Computed values

compound & symmetry & experiment & functional & result \\
\hline
monoclinic URbI$_{6}$ & C2/m, monoclinic & - & HSE06 & computed band gap 1.5 eV \\
monoclinic C$_{6}$H$_{10}$Ba$_{2}$O$_{12}$S$_{2}$ & P2$_{1}$/m, monoclinic & - & r2SCAN+rVV10 & H–O nearest-neighbor distance 0.97 Å; H–C nearest-neighbor distance 1.08 Å; C–O nearest-neighbor distance 1.31 Å; closest C–C contact distance 1.39 Å; O–S nearest-neighbor distance 1.46 Å; Ba–O nearest-neighbor distance 2.71 Å \\
SrZn2Cl6 & C2/c & - & r2SCAN+rVV10 & V$_{zz}$ at the Sr nucleus -5.69 ×10²¹ V/m²; Sr quadrupolar asymmetry parameter η$_{Q}$ 0.21; absolute value of eQV_zz/h at the strontium nucleus 42.0 MHz; highest ν$_{NQR}$(Sr) 6.97 MHz; V$_{zz}$ at the Zn nucleus -4.77 ×10²¹ V/m²; Zn quadrupolar asymmetry parameter η$_{Q}$ 0.34 \\
Y2Cu3In & Fmmm & - & r²SCAN & reflectance at 450 nm 39 %; reflectance at 550 nm 64 %; reflectance at 633 nm 72 %; reflectance at 650 nm 73 % \\
C14H9LaN2O10 & P-1 & - & r2SCAN+rVV10 & density of states effective mass of holes 6.4 m₀; N$_{V}$ (300 K) 4.1e+20 cm⁻³; energy spacing of the two uppermost valence bands 0.02 eV \\
monoclinic YNa$_{2}$SbSe$_{4}$ & P2/m, monoclinic & - & r2SCAN+rVV10 & average volume per atom 25 Å³/atom \\
trigonal ZnPt$_{2}$SrSi$_{2}$ & P-3m1, trigonal & - & r²SCAN & E$_{form}$ -0.8 eV/atom \\
monoclinic BaCdS$_{2}$O$_{8}$ & C2/m, monoclinic & - & r²SCAN & conduction-band effective mass along b 0.52 m₀; electron mass 2° off the [10−1] direction 0.63 m₀; conduction-band effective mass along the [101] axis 0.67 m₀ \\
orthorhombic BiTi$_{4}$N & Cmcm, orthorhombic & - & r²SCAN & product of resistivity and electron mean free path along the least favourable axis 50.9 ×10⁻¹⁶ Ω m² \\
monoclinic Au$_{2}$Ag$_{7}$Pt$_{2}$ & C2/m, monoclinic & - & r²SCAN & 5d-projected electron count per Pt site in the occupied bands 9.3; normalized first moment of the occupied Pt 5d projected density of states about E$_{F}$ -2.33 eV; 4d-projected electron count per Ag site in the occupied bands 9.9; normalized first moment of the occupied Ag 4d projected density of states about E$_{F}$ -4.43 eV; 5d-projected electron count per Au site in the occupied bands 9.8; normalized first moment of the occupied Au 5d projected density of states about E$_{F}$ -4.46 eV \\
orthorhombic ordered TiGe$_{1.5}$Si$_{0.5}$ & C222$_{1}$, orthorhombic & - & r²SCAN & elastic constant C$_{11}$ 260 GPa; elastic constant C$_{12}$ 23.9 GPa; elastic constant C$_{13}$ 89.9 GPa; elastic constant C$_{22}$ 265 GPa; elastic constant C$_{23}$ 38.3 GPa; elastic constant C$_{33}$ 350 GPa \\
AgBiCr4O14 & I4 & - & r²SCAN & V$_{zz}$ at the Ag nucleus 5.60 ×10²¹ V/m²; Ag quadrupolar asymmetry parameter η$_{Q}$ 0.00; V$_{zz}$ at the Bi nucleus 6.94 ×10²¹ V/m²; Bi quadrupolar asymmetry parameter η$_{Q}$ 0.00; absolute value of eQV_zz/h at the bismuth nucleus 70.8 MHz; highest ν$_{NQR}$(Bi) 11.8 MHz \\
Ag5(AsO4)F2 & Amm2 & - & r2SCAN shifted to the HSE06 gap & long-wavelength limit of the optical refractive index n$_{∞}$ 2.05; high-frequency dielectric constant 4.21; real part of the complex refractive index at 589 nm 2.20; birefringence Δn at long wavelengths 0.035; 589 nm birefringence 0.031; energy at which direct absorption first reaches 1 per micrometre 2.18 eV \\
tetragonal Pd$_{3}$IrSr$_{2}$As$_{4}$ & P-4m2, tetragonal & - & r²SCAN & Sr 4d partial density of states at the Fermi level per eV per Sr atom 0.38; Ir 5d partial density of states at the Fermi level per eV per Ir atom 1.30; Pd 4d partial density of states at the Fermi level per eV per Pd atom 0.38; As 4s partial density of states at the Fermi level per eV per As atom 0.054; As 4p partial density of states at the Fermi level per eV per As atom 0.53 \\
rhombohedral ordered Rb$_{0.625}$K$_{0.375}$H & R-3m, rhombohedral & - & r2SCAN+rVV10 & E$_{form}$ -0.3 eV/atom \\
monoclinic SnLiN & C2/m, monoclinic & - & r2SCAN+rVV10 & V$_{zz}$ at the Li nucleus 0.15 ×10²¹ V/m²; Li quadrupolar asymmetry parameter η$_{Q}$ 0.35; absolute value of eQV_zz/h at the lithium nucleus 0.147 MHz; highest ν$_{NQR}$(Li) 0.075 MHz; V$_{zz}$ at the Sn nucleus -23.4 ×10²¹ V/m²; Sn quadrupolar asymmetry parameter η$_{Q}$ 0.38 \\
monoclinic TaAgCa$_{2}$O$_{6}$ & P2$_{1}$/m, monoclinic & - & r²SCAN & m*$_{h}$ (∥ [10−1]) 0.64 m₀; m*$_{h}$ (∥ [101]) 3.6 m₀; effective hole mass parallel to b 17 m₀ \\
orthorhombic MnRa$_{2}$As$_{2}$ & Ibam, orthorhombic & - & r2SCAN+rVV10 & V$_{zz}$ at the Ra nucleus -10.2 ×10²¹ V/m²; Ra quadrupolar asymmetry parameter η$_{Q}$ 0.26; V$_{zz}$ at the Mn nucleus -0.89 ×10²¹ V/m²; Mn quadrupolar asymmetry parameter η$_{Q}$ 0.02; absolute value of eQV_zz/h at the manganese nucleus 7.12 MHz; highest ν$_{NQR}$(Mn) 2.14 MHz \\
hexagonal Nb$_{4}$C$_{3}$P & P6$_{3}$/mmc, hexagonal & - & r²SCAN & width of the energy range where the principal components of Re ε differ in sign 0.00 eV; ⟨ε$_{2}$^inter⟩ (800–2500 nm) 43 \\
orthorhombic Cd$_{2}$MgO$_{3}$ & Cmc2$_{1}$, orthorhombic & - & HSE06 & computed band gap 2.3 eV \\
monoclinic Tc$_{2}$La$_{3}$O$_{10}$ & C2/m, monoclinic & - & r²SCAN & effective hole mass parallel to b 5.9 m₀; valence-band hole effective mass at an angle of 12° to the reciprocal axis a* 10 m₀; m$_{h}$* (12° from c) 30 m₀ \\
orthorhombic CuSrGe & Imm2, orthorhombic & - & r²SCAN & Re ε$_{r}$ at 633 nm wavelength 6.6; absorptive part ε$_{2}$ of the complex permittivity for 633 nm light 16 \\
hexagonal ScSe & P6$_{3}$/mmc, hexagonal & - & r²SCAN & ratio of absorption cross-section to particle volume for a small sphere suspended in water at wavelengths of 400 to 700 nm 20 μm²/μm³; ratio of absorption cross-section to particle volume for a small sphere suspended in water at wavelengths of 700 to 1350 nm 9.5 μm²/μm³ \\
rhombohedral NaPuBr6 & R-3, no. 148 & - & r2SCAN+rVV10 & m$_{h}$* (ab plane) 6.7 m₀; hole effective mass along c 5.0 m₀ \\
KFePuSe3 & P21/m & - & r2SCAN+rVV10 & E$_{form}$ -1.3 eV/atom \\
rhombohedral Sc$_{3}$S$_{2}$ & R-3m, rhombohedral & - & r²SCAN & plasma energy ħω_p 2.55 eV; RMS Fermi velocity 3.06 ×10⁵ m/s; ρ·λ 26.7 ×10⁻¹⁶ Ω m²; minimum plasma frequency 2.49 eV; largest principal value of ω$_{p}$ 2.68 eV; resistivity scaling figure of merit ρλ for the best axis 25.8 ×10⁻¹⁶ Ω m² \\
Ca2PdAuP2 & P-6m2 & - & r²SCAN & 4d-projected electron count per Pd site in the occupied bands 9.4; normalized first moment of the occupied Pd 4d projected density of states about E$_{F}$ -3.14 eV; 5d-projected electron count per Au site in the occupied bands 9.6; normalized first moment of the occupied Au 5d projected density of states about E$_{F}$ -5.32 eV; 3p-projected electron count per P site in the occupied bands 4.4; normalized first moment of the occupied P 3p projected density of states about E$_{F}$ -2.99 eV \\
cubic CdGd$_{2}$S$_{4}$ & Fd-3m, cubic & CdGd2S4 (Th3P4 type, I-43d): density 5.76 g/cm³ & r2SCAN+rVV10 & energy above the convex hull 42 meV atom⁻¹; E$_{coh}$ per atom 5.07 eV/atom; density 5.12 g/cm^3 \\
orthorhombic In$_{4}$RhNiSr$_{2}$ & Amm2, orthorhombic & - & r²SCAN & Fermi-level density of states 0.47 per eV per atom \\
hexagonal CrNbB$_{4}$ & P6/mmm, hexagonal & - & r²SCAN & E$_{form}$ -0.6 eV/atom \\
orthorhombic AlIr$_{2}$Ca$_{2}$ & Immm, orthorhombic & - & r²SCAN & V$_{zz}$ at the Ca nucleus -3.99 ×10²¹ V/m²; Ca quadrupolar asymmetry parameter η$_{Q}$ 0.47; absolute value of eQV_zz/h at the calcium nucleus 3.94 MHz; highest ν$_{NQR}$(Ca) 0.825 MHz; V$_{zz}$ at the Al nucleus 5.06 ×10²¹ V/m²; Al quadrupolar asymmetry parameter η$_{Q}$ 0.43 \\
orthorhombic Li$_{7}$Ge$_{2}$ & Cmmm, orthorhombic & - & r²SCAN & average QTAIM atomic volume of Li 3.9 Å3; average QTAIM atomic volume of Ge 53.9 Å3 \\